Simulation summary

[HSE] m-zirconium(IV) oxide, Pt_Zr center, charge +2, spin 1, about C1 symmetry, nucleus: Zr with 7 O at 2.06 to 2.26 Å, 4.33 Å from the atom with the most spin (remark: hardly checked against measurements for such a metal; a lower, rearranged state exists; the isotropic part is numerically unsure by about 3 MHz; the isotropic part lacks core polarization): smallest-magnitude principal value of the ⁹¹Zr hyperfine tensor = -4.28 MHz, A(⁹¹Zr) principal value (middle in magnitude) = -4.34 MHz, ⁹¹Zr principal hyperfine coupling constant of largest magnitude = -7.86 MHz